rev-vdW-DF2 predicts that an ordered monolayer of the sulfonic acid C4H10O3S (R-SO3H → RSO3* + H*, R = butyl, H* on a surface anion) on bare monoclinic HfO2(-111) (remark: not checked against measurements; a small difference, which magnifies errors) has a reaction energy ΔEr per molecule inserted into the monolayer (from 2.29 to 4.58 molecules/nm², negative if downhill) of -1.8 eV.
optB88-vdW//r2SCAN+rVV10 gives an inhibitor layer of dichlorodimethylsilane (bound by SiMe2Cl2 + H* → SiC2H6Cl* + HCl) on a-Si3N4 surface bearing 4.3 NH2 groups and 4.3 NH groups per nm² (1.16 nm² supercell) (remark: r2SCAN+rVV10 missed its lab check on layers' densities and losses; one patch of a glass that a learned potential made; the slab has a lower form) a ΔE per molecule added, θ = 0 → 0.9 nm⁻² of -0.33 eV, a ΔE per molecule added, θ = 0.9 → 1.7 nm⁻² of -0.14 eV, a ΔE per molecule added, θ = 1.7 → 2.6 nm⁻² of 0.11 eV and a ΔE per molecule added, θ = 2.6 → 3.4 nm⁻² of 0.73 eV.
BEEF-vdW on rev-vdW-DF2 geometries gives an ordered monolayer of the carboxylic acid C12H24O2 (R-COOH → RCOO* + H*, R = undecyl, H* on a surface anion) on clean (001) surface of monoclinic WO3 (remark: not checked against measurements; a small difference, which magnifies errors; at one density or more, protons moved, so the layer isn't quite the equation's product) a reaction energy ΔEr per molecule inserted into the monolayer (from 1.84 to 3.69 molecules/nm², negative if downhill) of -1.6 eV.
ωB97M-V//r2SCAN+rVV10 gives an inhibitor layer of acetylacetone (enol) (bound by Hacac + OH* → C5H7O2* + H2O) on amorphous TiO2 film surface with an areal OH density of 4.1/nm² (1.46 nm² supercell) (remark: r2SCAN+rVV10 missed its lab check on layers' densities and losses; one patch of a glass that a learned potential made; sensitive to the site) a ΔE per molecule added, θ = 0 → 0.7 nm⁻² of -1.09 eV, a ΔE per molecule added, θ = 0.7 → 1.4 nm⁻² of -0.70 eV, a ΔE per molecule added, θ = 1.4 → 2 nm⁻² of -0.17 eV and a ΔE per molecule added, θ = 2 → 2.7 nm⁻² of 0.07 eV.
rev-vdW-DF2 predicts that an ordered monolayer of the alcohol C12H26O (R-OH → RO* + ½ H2, R = dodecyl) on bare Ru(0001) substrate (remark: not checked against measurements; a small difference, which magnifies errors) has a reaction energy ΔEr per molecule inserted into the monolayer (from 3.97 to 4.54 molecules/nm², negative if downhill) of -1.6 eV and a reaction energy ΔEr per molecule inserted into the monolayer (from 4.54 to 5.29 molecules/nm², negative if downhill) of -1.2 eV.
BEEF-vdW on rev-vdW-DF2 geometries gives an ordered monolayer of the carboxylic acid C19H38O2 (R-COOH → RCOO* + ½ H2, R = octadecyl) on bare Mo(110) substrate (remark: not checked against measurements; a small difference, which magnifies errors; at one density or more, a carboxylate has bent over, and binds through its carbon too) a reaction energy ΔEr per molecule inserted into the monolayer (from 3.58 to 4.09 molecules/nm², negative if downhill) of -1.4 eV and a reaction energy ΔEr per molecule inserted into the monolayer (from 4.09 to 4.77 molecules/nm², negative if downhill) of -2.4 eV.
ωB97M-V//r2SCAN+rVV10 gives an inhibitor layer of pivalic acid (bound by tBuCOOH + OH* → C5H9O2* + H2O) on amorphous Al2O3 with 7.2 OH per nm² (1.11 nm² cell) (remark: r2SCAN+rVV10 missed its lab check on layers' densities and losses; one patch of a glass that a learned potential made; the slab has a lower form) a ΔE per molecule added, θ = 0 → 0.9 nm⁻² of -1.12 eV, a ΔE per molecule added, θ = 0.9 → 1.8 nm⁻² of -0.68 eV, a ΔE per molecule added, θ = 1.8 → 2.7 nm⁻² of -0.51 eV, a ΔE per molecule added, θ = 2.7 → 3.6 nm⁻² of -0.36 eV and a ΔE per molecule added, θ = 3.6 → 4.5 nm⁻² of 1.84 eV.
RPBE//r2SCAN+rVV10 gives an inhibitor layer of butylsilane (bound by SiH3(nBu) → SiC4H11* + ½ H2) on clean TiN(100) (1.78 nm² supercell) (remark: r2SCAN+rVV10 missed its lab check on layers' densities and losses) a ΔE per molecule added, θ = 0 → 0.6 nm⁻² of 0.51 eV, a ΔE per molecule added, θ = 0.6 → 1.1 nm⁻² of 0.68 eV, a ΔE per molecule added, θ = 1.1 → 1.7 nm⁻² of 0.55 eV and a ΔE per molecule added, θ = 1.7 → 2.2 nm⁻² of 0.94 eV.
rev-vdW-DF2 gives an ordered monolayer of the phosphonic acid C11H26NO3P (R-PO(OH)2 → RPO3H* + ½ H2, R = 11-aminoundecyl) on bare Cu(111) substrate (remark: not checked against measurements; a small difference, which magnifies errors) a reaction energy ΔEr per molecule inserted into the monolayer (from 3.64 to 4.55 molecules/nm², negative if downhill) of -2.3 eV and a reaction energy ΔEr per molecule inserted into the monolayer (from 4.55 to 5.21 molecules/nm², negative if downhill) of -2.2 eV.
rev-vdW-DF2 predicts that an ordered monolayer of the phosphonic acid C2H7O3P (R-PO(OH)2 → RPO3H* + ½ H2, R = ethyl) on bare Co(0001) substrate (remark: not checked against measurements; a small difference, which magnifies errors) has a reaction energy ΔEr per molecule inserted into the monolayer (from 3.17 to 3.81 molecules/nm², negative if downhill) of -2.0 eV and a reaction energy ΔEr per molecule inserted into the monolayer (from 3.81 to 4.76 molecules/nm², negative if downhill) of -2.1 eV.
RPBE//r2SCAN+rVV10 predicts that an inhibitor layer of aniline (bound by aniline → C6H6N* + ½ H2) on clean tungsten (110) surface (1.48 nm² supercell) (remark: r2SCAN+rVV10 missed its lab check on layers' densities and losses; the full layer's count is a toss-up) has a ΔE per molecule added, θ = 1.3 → 2 nm⁻² of -0.07 eV and a ΔE per molecule added, θ = 2 → 2.7 nm⁻² of 0.26 eV.
r2SCAN+rVV10 gives an inhibitor layer of 1,2,4-triazole (bound by triazole + OH* → C2H2N3* + H2O) on amorphous SiO2 film surface with an areal OH density of 4.1/nm² (1.45 nm² supercell) (remark: this method missed its lab check on layers' densities and losses; one patch of a glass that a learned potential made; the full layer is unfavourable at 200 °C and 100 Pa; the slab has a lower form; this layer may not form) a ΔE per molecule added, θ = 2.8 → 3.4 nm⁻² of 0.70 eV and a ΔE per molecule added, θ = 3.4 → 4.1 nm⁻² of 1.52 eV.
optB88-vdW on rev-vdW-DF2 geometries gives an ordered monolayer of the amine C8H19N (R-NH2 → RNH2*, R = octyl) on clean Cu2O(111) surface (remark: not checked against measurements; a non-stoichiometric surface may be more stable; a small difference, which magnifies errors; at one density or more, not every molecule is bonded to the surface; at one density or more, includes a rearrangement of the surface) a reaction energy ΔEr per molecule inserted into the monolayer (from 3.23 to 4.84 molecules/nm², negative if downhill) of -1.5 eV.
r2SCAN+rVV10 gives an inhibitor layer of butanal (bound by butanal → C4H7O* + ½ H2) on clean platinum (111) surface (1.67 nm² supercell) (remark: this method missed its lab check on layers' densities and losses) a ΔE per molecule added, θ = 0 → 0.6 nm⁻² of -1.48 eV, a ΔE per molecule added, θ = 0.6 → 1.2 nm⁻² of -1.34 eV, a ΔE per molecule added, θ = 1.2 → 1.8 nm⁻² of -1.46 eV, a ΔE per molecule added, θ = 1.8 → 2.4 nm⁻² of -1.34 eV, a ΔE per molecule added, θ = 2.4 → 3.6 nm⁻² of -1.39 eV and a ΔE per molecule added, θ = 3.6 → 4.2 nm⁻² of -1.18 eV.